Relaxed structures from a DFT study of an ordered monolayer of the carboxylic acid C13H23F3O2 (R-COOH → RCOO* + ½ H2, R = 12,12,12-trifluorododecyl) on bare Pt(111)

They can include metastable forms, forms that only their symmetry keeps from distorting, and reference structures, such as a clean host or a free molecule. Many lattices were held, and may come from another functional. Learned potentials proposed many of the starting structures, and made any amorphous part.

A slab (13 C, 3 F, 22 H, 2 O and 12 Pt atoms), relaxed in rev-vdW-DF2 with the first 6 atoms held:
52
Lattice="-4.1634 2.4037 0 0 -4.8075 0 0 0 42" pbc="T T F"
Pt 0 -3.205 1
Pt -1.388 -0.801 1
Pt -2.776 1.603 1
Pt -2.776 -1.603 3.266
Pt 0 -1.603 3.266
Pt -1.388 0.801 3.266
Pt -1.394 -2.416 5.52
Pt -4.147 -2.401 5.565
Pt -2.804 0.005 5.562
Pt -1.409 -0.801 7.775
Pt -2.795 -3.191 7.889
Pt -0.027 -3.19 7.873
O -2.536 -3.257 10.012
O -0.241 -3.251 9.963
C -1.379 -3.311 10.543
C -1.303 -3.468 12.049
H -2.502 -0.455 12.055
H -0.309 -3.886 12.268
H -1.324 -2.454 12.492
H -3.367 0.977 12.607
C -2.391 0.462 12.663
H -1.051 -0.392 14.122
C -2.04 0.107 14.109
H -3.195 -1.718 14.226
H -1.91 1.036 14.697
C -3.045 -0.795 14.818
H -4.033 -0.297 14.858
H -1.609 -1.667 16.178
C -2.598 -1.169 16.231
H -3.746 1.811 16.385
H -2.436 -0.246 16.821
C -3.57 -2.077 16.977
H -0.392 -3.981 17.055
H -2.094 -2.958 18.289
C -3.078 -2.456 18.373
H -0.058 -1.879 18.572
H -2.894 -1.534 18.958
C -4.034 1.451 19.149
H -0.853 -0.449 19.241
H -2.539 0.576 20.445
C -3.511 1.097 20.54
H -0.503 -3.118 20.843
H -3.299 -2.779 21.097
C -0.302 -2.166 21.367
H -1.271 -1.645 21.461
H -2.963 -0.631 22.685
C -3.883 -0.033 22.754
F -0.933 0.372 23.191
H -3.621 0.907 23.255
C -0.63 -3.179 23.682
F -1.834 -2.541 23.868
F -0.087 -3.365 24.911

A slab (13 C, 3 F, 22 H, 2 O and 12 Pt atoms), relaxed in rev-vdW-DF2 with the first 6 atoms held:
52
Lattice="-4.1634 2.4037 0 0 -4.8075 0 0 0 42" pbc="T T F"
Pt 0 -3.205 1
Pt -1.388 -0.801 1
Pt -2.776 1.603 1
Pt -2.776 -1.603 3.266
Pt 0 -1.603 3.266
Pt -1.388 0.801 3.266
Pt -2.783 -0.027 5.516
Pt -1.375 -2.412 5.566
Pt -0.027 -0.006 5.564
Pt -2.8 1.544 7.774
Pt -0.018 -3.266 7.888
Pt -1.422 -0.863 7.877
O -3.944 -0.776 10.002
O -1.649 -0.778 9.975
C -2.789 -0.673 10.538
C -2.773 -0.319 12.013
H -2.876 0.784 12.039
H -0.635 -0.395 12.178
H -3.685 -0.724 12.482
H -1.445 -1.842 12.782
C -1.51 -0.737 12.757
H -1.528 -3.877 14.13
C -1.456 -0.174 14.176
H -3.467 -2.642 14.352
H -2.342 -0.508 14.75
C -0.189 -0.558 14.935
H -0.121 -1.661 15.005
H -0.192 -3.656 16.257
C -0.121 0.049 16.335
H -2.13 -2.409 16.529
H -1.008 -0.267 16.916
C -3.021 -2.719 17.11
H -2.951 0.987 17.202
H -3.038 -0.985 18.401
C -2.971 -2.086 18.499
H -0.82 -2.137 18.747
H -3.87 -2.39 19.07
C -1.725 -2.442 19.306
H -1.66 -3.543 19.411
H -1.762 -0.697 20.585
C -1.721 -1.799 20.692
H -3.746 0.524 21.055
H -2.647 -2.082 21.227
C -0.521 -2.179 21.557
H -0.486 -3.277 21.665
C -0.617 -1.524 22.935
H -0.561 -0.429 22.857
H -1.576 -1.766 23.412
F -2.455 0.843 23.442
C -3.706 0.469 23.896
F -3.651 -0.892 24.079
F -3.86 1.028 25.12

A slab (13 C, 3 F, 22 H, 2 O and 12 Pt atoms), relaxed in rev-vdW-DF2 with the first 6 atoms held:
52
Lattice="-4.1634 2.4037 0 0 -4.8075 0 0 0 42" pbc="T T F"
Pt 0 -3.205 1
Pt -1.388 -0.801 1
Pt -2.776 1.603 1
Pt -2.776 -1.603 3.266
Pt 0 -1.603 3.266
Pt -1.388 0.801 3.266
Pt -1.401 -2.402 5.519
Pt -2.764 0.013 5.566
Pt -0.008 -0.026 5.562
Pt -0.013 -3.22 7.775
Pt -1.399 -0.825 7.873
Pt -2.781 1.587 7.89
O -2.639 -3.007 10.011
O -1.486 -1.02 9.965
C -2.036 -2.018 10.545
C -1.961 -1.976 12.056
H -3.103 -0.143 12.084
H -0.971 -1.569 12.311
H -2.032 -3.002 12.453
H -4.03 -1.574 12.573
C -3.045 -1.08 12.668
C -2.726 -0.771 14.132
H -1.733 -0.283 14.178
H -3.879 1.053 14.265
H -2.618 -1.718 14.696
C -3.739 0.12 14.843
H -0.565 -2.781 14.863
H -2.318 0.968 16.23
C -3.308 0.473 16.267
H -0.294 -0.105 16.427
H -3.155 -0.458 16.846
C -0.122 -1.029 17.013
H -1.107 -1.53 17.083
H -2.814 -2.562 18.335
C -3.798 1.743 18.413
H -0.779 -3.643 18.633
H -3.613 0.816 18.99
C -0.589 0.233 19.2
H -1.571 -0.271 19.293
H -3.247 -1.311 20.492
C -0.056 -4.236 20.59
H -1.209 -2.428 20.922
H -4.003 2.037 21.135
C -1.001 -3.385 21.435
H -1.968 0.901 21.537
H -3.644 -0.125 22.741
C -0.401 -3.126 22.816
H -0.134 -4.071 23.307
F -1.605 -1.128 23.283
C -1.302 -2.391 23.761
F -2.506 -3.026 23.948
F -0.749 -2.221 24.985

A slab (26 C, 6 F, 44 H, 4 O and 28 Pt atoms), relaxed in rev-vdW-DF2 with the first 14 atoms held:
108
Lattice="-9.7146 -2.4037 0 0 -4.8075 0 0 0 42" pbc="T T F"
Pt -6.939 -5.609 1
Pt -4.163 -5.609 1
Pt -8.327 -3.205 1
Pt -5.551 -3.205 1
Pt -2.776 -3.205 1
Pt 0 -3.205 1
Pt -1.388 -0.801 1
Pt -8.327 -6.41 3.266
Pt -6.939 -4.006 3.266
Pt -4.163 -4.006 3.266
Pt -1.388 -4.006 3.266
Pt -5.551 -1.603 3.266
Pt -2.776 -1.603 3.266
Pt 0 -1.603 3.266
Pt -8.342 -4.786 5.54
Pt -5.566 -4.79 5.515
Pt -2.773 -4.781 5.511
Pt -4.173 -2.396 5.521
Pt -9.692 -7.177 5.58
Pt -6.939 -2.421 5.617
Pt -1.398 -2.399 5.564
Pt -4.177 -5.566 7.753
Pt -6.936 -5.543 7.81
Pt -1.421 -0.724 7.793
Pt -8.344 -3.154 7.94
Pt -5.577 -3.135 7.901
Pt -2.785 -3.129 7.857
Pt -0.005 -3.14 7.887
O -9.667 -5.35 9.977
O -5.275 -3.482 9.99
O -2.988 -3.336 9.96
O -8.522 -3.367 10.054
C -4.109 -3.709 10.456
C -9.123 -4.365 10.579
H -5.851 -5.649 11.436
H -3.329 -5.401 11.4
C -3.999 -4.568 11.697
C -9.174 -4.416 12.098
H -0.755 -3.732 12.099
C -5.314 -5.112 12.239
H -8.236 -4.913 12.41
H -1.59 -2.219 12.436
H -5.965 -4.273 12.545
H -3.443 -4.005 12.465
H -9.126 -3.382 12.48
C -0.662 -2.782 12.653
H -4.444 -2.092 13.082
H -6.955 -2.281 13.326
C -5.06 -6.044 13.421
H -1.784 -4.841 14.041
C -6.332 -1.76 14.08
H -4.451 -5.52 14.183
C -0.554 -3.069 14.154
H -9.313 -5.995 14.354
H -6.934 -5.71 14.439
H -2.664 -3.389 14.543
C -1.707 -3.933 14.672
H -0.511 -2.122 14.726
H -5.474 -3.574 14.892
H -7.969 -3.685 15.28
C -6.042 -2.694 15.253
H -2.758 -1.348 15.935
C -7.295 -3.163 15.988
H -5.373 -2.178 15.969
C -1.567 -4.36 16.134
H -0.601 -4.884 16.27
H -7.858 -2.279 16.347
H -3.671 -4.746 16.492
C -2.702 -5.274 16.604
H -6.441 -4.973 16.816
H -1.523 -3.464 16.783
C -6.986 -4.077 17.172
H -8.92 -5.051 17.262
C -8.233 -4.51 17.942
H -6.294 -3.556 17.862
H -3.725 -2.745 17.856
C -2.543 -0.938 18.049
H -1.571 -1.459 18.158
H -8.784 -3.609 18.277
H -4.638 -1.344 18.437
C -3.663 -1.865 18.527
H -2.488 -4.867 18.721
H -7.379 -6.295 18.825
C -7.915 -5.383 19.155
H -0.132 -3.951 19.301
H -7.213 -4.844 19.819
C -9.161 -5.777 19.949
H -4.625 -4.158 19.895
C -3.461 -2.325 19.97
H -2.488 -2.843 20.058
H -9.708 -4.867 20.254
H -5.544 -2.725 20.399
C -4.569 -3.235 20.5
H -3.386 -1.439 20.624
H -8.313 -2.738 20.913
C -8.806 -6.598 21.189
F -1.23 -0.453 21.312
H -8.109 -6.049 21.841
F -5.699 -5.545 21.907
C -0.285 -4.548 22.032
C -4.322 -3.592 21.969
H -3.405 -4.192 22.079
F -0.935 -3.441 22.509
C -5.438 -4.375 22.598
F -6.626 -3.691 22.625
H -4.19 -2.683 22.576
F -9.673 -2.912 23.105
F -5.159 -4.741 23.88

A slab (26 C, 6 F, 44 H, 4 O and 28 Pt atoms), relaxed in rev-vdW-DF2 with the first 14 atoms held:
108
Lattice="-9.7146 -2.4037 0 0 -4.8075 0 0 0 42" pbc="T T F"
Pt -6.939 -5.609 1
Pt -4.163 -5.609 1
Pt -8.327 -3.205 1
Pt -5.551 -3.205 1
Pt -2.776 -3.205 1
Pt 0 -3.205 1
Pt -1.388 -0.801 1
Pt -8.327 -6.41 3.266
Pt -6.939 -4.006 3.266
Pt -4.163 -4.006 3.266
Pt -1.388 -4.006 3.266
Pt -5.551 -1.603 3.266
Pt -2.776 -1.603 3.266
Pt 0 -1.603 3.266
Pt -8.331 -4.802 5.523
Pt -2.784 -4.805 5.53
Pt -0.006 -4.793 5.526
Pt -6.934 -2.384 5.522
Pt -5.56 -4.819 5.562
Pt -4.14 -2.394 5.575
Pt -1.385 -2.431 5.601
Pt -8.336 -3.186 7.772
Pt -5.585 -3.175 7.799
Pt -1.374 -0.78 7.801
Pt -6.954 -5.583 7.876
Pt -4.172 -5.587 7.855
Pt -2.787 -3.197 7.921
Pt -0.012 -3.177 7.906
O -4.051 -5.459 9.923
O -9.447 -5.6 10.032
O -7.154 -5.59 9.991
O -2.881 -3.492 10.044
C -3.411 -4.542 10.538
C -8.293 -5.593 10.571
C -3.23 -4.797 12.022
H -4.676 -1.58 11.957
C -8.237 -5.586 12.09
H -2.294 -0.58 12.094
H -9.665 -7.186 12.305
H -7.313 -6.111 12.381
H -8.104 -4.53 12.403
H -3.043 -3.838 12.531
C -4.386 -5.578 12.648
H -0.633 -3.18 12.579
H -5.267 -4.914 12.731
C -9.455 -6.204 12.773
H -5.617 -2.848 13.897
H -3.186 -2.052 13.91
C -4.048 -1.362 14.014
C -9.241 -6.399 14.276
H -8.32 -2.188 14.433
H -0.918 -0.83 14.394
C -5.23 -2.11 14.629
H -3.715 -5.378 14.709
H -6.056 -6.202 14.806
H -9.058 -5.42 14.765
H -1.606 -4.084 14.882
C -0.694 -4.709 14.957
H -6.602 -4.164 15.844
H -4.113 -3.584 15.754
C -4.899 -2.826 15.937
H -1.766 -1.971 16.408
C -0.441 -0.267 16.421
H -9.22 -3.26 16.489
C -6.116 -3.489 16.578
H -4.459 -2.106 16.651
H -6.867 -2.71 16.815
H -2.519 -5.29 16.993
H -0.269 -4.155 17.015
C -1.585 -1.076 17.036
H -5.088 -5.096 17.6
H -7.595 -5.471 17.83
C -5.788 -4.273 17.846
H -2.594 -3.278 18.395
C -7.022 -4.843 18.542
H -0.381 -2.086 18.523
C -1.332 -1.521 18.476
H -5.243 -3.618 18.552
H -7.697 -4.01 18.821
C -2.458 -2.39 19.043
H -3.413 -1.829 18.995
H -1.189 -0.633 19.123
H -6.05 -1.713 19.505
C -6.686 -5.659 19.789
H -8.541 -6.776 19.852
H -3.412 -4.642 20.449
C -7.926 -6.156 20.531
H -6.071 -5.046 20.474
H -1.246 -3.379 20.539
C -2.208 -2.837 20.483
H -8.55 -5.293 20.822
H -4.285 -3.188 20.974
C -3.32 -3.719 21.051
H -2.09 -1.948 21.126
H -7.002 -3.071 21.508
F -9.659 -3.306 21.811
C -7.559 -2.158 21.776
H -6.917 -6.381 22.453
C -3.05 -4.081 22.514
F -4.444 -1.214 22.472
H -2.14 -4.693 22.607
C -8.755 -2.588 22.578
F -9.456 -6.333 23.083
H -2.896 -3.175 23.122
C -4.165 -4.853 23.158
F -5.348 -4.158 23.197
F -8.422 -3.386 23.627
F -3.876 -5.219 24.437

A slab (26 C, 6 F, 44 H, 4 O and 28 Pt atoms), relaxed in rev-vdW-DF2 with the first 14 atoms held:
108
Lattice="-9.7146 -2.4037 0 0 -4.8075 0 0 0 42" pbc="T T F"
Pt -6.939 -5.609 1
Pt -4.163 -5.609 1
Pt -8.327 -3.205 1
Pt -5.551 -3.205 1
Pt -2.776 -3.205 1
Pt 0 -3.205 1
Pt -1.388 -0.801 1
Pt -8.327 -6.41 3.266
Pt -6.939 -4.006 3.266
Pt -4.163 -4.006 3.266
Pt -1.388 -4.006 3.266
Pt -5.551 -1.603 3.266
Pt -2.776 -1.603 3.266
Pt 0 -1.603 3.266
Pt -5.571 -4.804 5.526
Pt -2.765 -4.816 5.535
Pt -0.002 -4.805 5.521
Pt -4.201 -2.424 5.532
Pt -1.404 -2.384 5.524
Pt -8.32 -4.791 5.575
Pt -6.962 -2.389 5.636
Pt -4.176 -5.615 7.776
Pt -2.816 -3.2 7.812
Pt -0.069 -3.199 7.777
Pt -6.981 -5.588 7.912
Pt -8.406 -3.187 7.898
Pt -5.57 -3.203 7.89
Pt -1.453 -0.795 7.884
O -6.679 -5.458 10.002
O -5.447 -3.521 9.978
O -8.664 -3.136 9.993
O -1.241 -0.737 10.021
C -5.873 -4.602 10.508
C -0.088 -0.649 10.562
H -4.774 -5.93 11.676
H -3.555 -3.708 11.736
C -5.299 -4.973 11.86
H -0.362 -4.099 12.144
C -0.073 -0.358 12.052
H -7.656 -2.483 12.151
H -6.135 -5.212 12.543
C -4.341 -3.957 12.473
H -0.888 -0.934 12.527
H -8.196 -4.081 12.681
C -8.441 -3.002 12.729
H -4.881 -3.02 12.686
H -3.132 -5.407 13.525
C -3.708 -4.491 13.758
H -1.981 -3.181 13.779
H -8.701 -6.261 14.218
C -8.42 -2.527 14.182
H -6.287 -2.197 14.225
H -4.507 -4.804 14.461
C -2.797 -3.487 14.464
H -3.37 -2.568 14.687
H -6.779 -3.782 14.834
H -9.189 -3.063 14.772
C -7.053 -2.707 14.84
H -1.623 -4.953 15.533
C -2.201 -4.038 15.759
H -0.47 -2.74 15.856
H -4.85 -1.78 16.235
H -7.281 -5.91 16.271
C -6.977 -2.17 16.267
H -3.027 -4.357 16.428
C -1.309 -3.05 16.51
H -1.883 -2.131 16.729
H -5.282 -3.365 16.893
H -7.713 -2.698 16.905
C -5.584 -2.298 16.883
H -0.177 -4.541 17.589
C -0.75 -3.622 17.813
H -8.733 -4.733 17.943
H -5.795 -5.469 18.279
C -5.495 -1.729 18.297
H -3.362 -1.343 18.285
H -1.593 -3.938 18.461
C -9.576 -5.052 18.588
H -0.435 -1.732 18.821
H -6.233 -2.241 18.945
C -4.108 -1.85 18.928
H -3.81 -2.918 18.961
H -8.459 -6.57 19.645
C -9.026 -5.65 19.883
H -7.301 -4.346 20.019
H -4.341 -4.998 20.292
C -4.065 -1.26 20.335
H -0.152 -3.563 20.528
H -1.937 -0.859 20.472
C -8.129 -4.689 20.667
H -8.707 -3.796 20.956
H -2.411 -2.472 21.034
H -4.838 -1.752 20.95
C -2.715 -1.408 21.033
H -6.921 -6.217 21.644
C -7.554 -5.358 21.918
F -5.738 -3.785 22.034
H -3.063 -4.638 22.508
C -2.774 -0.895 22.475
H -8.356 -5.742 22.567
F -0.465 -0.297 22.563
C -6.714 -4.445 22.771
H -3.521 -1.451 23.063
F -1.013 -2.317 23.237
C -1.458 -1.017 23.193
F -7.442 -3.468 23.381
F -6.048 -5.123 23.75
F -1.516 -0.571 24.473

A slab (13 C, 3 F, 22 H, 2 O and 16 Pt atoms), relaxed in rev-vdW-DF2 with the first 8 atoms held:
56
Lattice="-5.5512 0 0 0 -4.8075 0 0 0 42" pbc="T T F"
Pt -2.776 -3.205 1
Pt 0 -3.205 1
Pt -4.163 -0.801 1
Pt -1.388 -0.801 1
Pt -4.163 -4.006 3.266
Pt -1.388 -4.006 3.266
Pt -2.776 -1.603 3.266
Pt 0 -1.603 3.266
Pt -4.174 -2.43 5.523
Pt -2.783 -0.013 5.538
Pt -0.015 -0.011 5.537
Pt -1.395 -2.444 5.606
Pt -4.191 -0.826 7.775
Pt -1.414 -0.792 7.832
Pt -2.802 -3.199 7.894
Pt -0.035 -3.199 7.914
O -5.326 -3.429 10.016
O -3.034 -3.372 9.986
C -4.167 -3.597 10.53
H -2.361 -0.542 11.52
C -4.138 -4.191 11.927
H -4.889 -0.194 11.924
C -2.761 -4.719 12.335
H -2.054 -3.876 12.437
H -4.515 -3.434 12.64
H -0.988 -1.8 13.215
H -3.504 -1.58 13.496
C -2.815 -0.723 13.629
C -1.442 -1.242 14.059
H -0.769 -0.383 14.254
H -3.25 -0.112 14.445
H -5.17 -3.161 14.923
H -2.142 -3.014 15.086
C -1.493 -2.14 15.294
C -0.118 -2.625 15.755
H -5.026 -1.752 15.98
H -1.983 -1.595 16.125
H -3.836 -4.538 16.672
H -0.804 -4.426 16.742
C -0.185 -3.538 16.979
C -4.366 -3.996 17.481
H -3.74 -3.109 17.706
H -0.713 -3.012 17.796
H -2.568 -1.116 18.469
H -5.075 -0.967 18.493
C -4.456 -0.078 18.721
C -3.091 -0.526 19.244
H -2.458 -4.451 19.442
H -4.995 -4.345 19.521
F -1.139 -2.504 20.204
H -3.804 -2.277 20.34
C -3.221 -1.357 20.522
C -1.898 -1.776 21.104
H -3.751 -0.792 21.307
F -1.122 -0.711 21.471
F -2.046 -2.564 22.207

A slab (13 C, 3 F, 22 H, 2 O and 16 Pt atoms), relaxed in rev-vdW-DF2 with the first 8 atoms held:
56
Lattice="2.7756 4.8075 0 -2.7756 4.8075 0 0 0 42" pbc="T T F"
Pt 0 1.603 1
Pt -1.388 4.006 1
Pt 1.388 4.006 1
Pt 0 6.41 1
Pt 0 3.205 3.266
Pt -1.388 5.609 3.266
Pt 1.388 5.609 3.266
Pt 0 8.012 3.266
Pt -0.001 0.058 5.532
Pt -1.386 2.455 5.544
Pt 0.005 4.865 5.53
Pt 1.387 2.432 5.611
Pt -1.38 4.189 7.814
Pt 1.393 4.188 7.812
Pt 0.017 1.796 7.928
Pt -0.001 6.608 7.909
O -0.25 1.546 10.035
O 0.236 6.392 10.002
C 1.369 6.152 10.54
H -0.63 4.668 11.602
H 1.94 4.561 11.778
C 1.343 5.486 11.904
C -0.056 5.145 12.417
H 1.909 6.113 12.616
H -0.604 6.074 12.664
H 0.531 3.288 13.347
H 0.777 8.217 13.333
C -0.01 4.214 13.628
C -1.397 3.845 14.156
H 0.584 4.674 14.442
H -1.932 4.767 14.463
H -0.832 1.942 15.018
H -0.578 6.877 15.053
C -1.358 2.866 15.33
C 0.034 7.308 15.869
H -0.747 3.296 16.147
H -0.493 8.232 16.182
H 0.615 5.411 16.738
H -1.905 5.498 16.774
C 0.078 6.331 17.044
C -1.304 5.959 17.582
H 0.933 2.074 17.874
H 0.682 6.771 17.862
H -0.726 4.079 18.498
H 2.326 4.146 18.614
C -1.242 5.016 18.784
C -2.62 4.689 19.362
H -0.378 0.823 19.58
H -0.619 5.475 19.573
F 0.844 2.907 20.436
H 0.735 7.694 20.463
C 0.257 8.671 20.647
C 1.696 3.59 21.283
H -1.907 4.387 21.401
F 1.035 4.74 21.633
F -0.974 7.639 22.41

A slab (13 C, 3 F, 22 H, 2 O and 16 Pt atoms), relaxed in rev-vdW-DF2 with the first 8 atoms held:
56
Lattice="-5.5512 0 0 0 -4.8075 0 0 0 42" pbc="T T F"
Pt -2.776 -3.205 1
Pt 0 -3.205 1
Pt -4.163 -0.801 1
Pt -1.388 -0.801 1
Pt -4.163 -4.006 3.266
Pt -1.388 -4.006 3.266
Pt -2.776 -1.603 3.266
Pt 0 -1.603 3.266
Pt -4.12 -2.45 5.525
Pt -1.357 -2.443 5.549
Pt -5.532 -0.069 5.55
Pt -2.731 -0.009 5.593
Pt -5.424 -3.323 7.812
Pt -4.068 -0.919 7.824
Pt -2.673 -3.343 7.921
Pt -1.254 -0.929 7.898
O -2.658 -3.019 10.034
O -1.406 -1.093 9.989
C -2.089 -2.009 10.567
H -3.829 -0.343 11.577
C -2.286 -1.806 12.051
H -4.454 -1.877 12.213
C -3.646 -1.132 12.331
H -1.472 -1.158 12.408
H -2.223 -2.778 12.567
H -5.417 -4.109 13.32
C -3.669 -0.513 13.73
H -2.909 -4.517 13.773
C -5.028 -4.75 14.138
H -0.202 -0.77 14.254
H -3.35 -1.265 14.479
H -1.25 -2.836 15.09
H -4.281 -3.086 15.302
C -4.971 -3.942 15.435
C -0.782 -3.428 15.902
H -1.458 -4.288 16.078
H -4.524 -4.565 16.236
H -2.574 -1.522 16.886
H -0.056 -1.697 16.98
C -0.702 -2.577 17.169
C -2.064 -2.105 17.679
H -2.711 -2.985 17.868
H -0.197 -3.156 17.967
H -3.849 -0.208 18.717
H -1.339 -0.37 18.755
C -1.967 -1.26 18.95
C -3.332 -0.818 19.481
H -1.436 -1.833 19.733
H -3.968 -1.702 19.658
F -5.294 -3.686 20.479
H -2.629 -3.893 20.614
C -3.204 -0.013 20.777
C -4.531 -4.425 21.367
H -2.67 -0.591 21.55
F -5.299 -0.698 21.711
F -4.393 -3.66 22.485
